DFT results

When a Ni-on-Pt substitution in WPt4 (space group C2/m) (1 in 24) is calculated with r²SCAN, the lattice constant a is 8.802 Å, the lattice constant b is 3.888 Å, the lattice constant c is 6.233 Å, the mean distance from the doped site to its 12 nearest neighbours is 2.734 Å and the change in volume per atom is -0.872 %. We ran r²SCAN on Sn substituting for As (site 4 of 6) in In3Ga2AlAs6 (space group Pm) (1 in 24) and found that its lattice constant a is 7.216 Å, its lattice constant b is 4.167 Å, its lattice constant c is 10.30 Å, its mean distance from the doped site to its 4 nearest neighbours is 2.669 Å and its change in volume per atom is 0.959 %.